Calculated properties

NaReO4 (space group I41/a), at 300 K by r2SCAN -> percentage of κ_lat carried by phonon coherences 24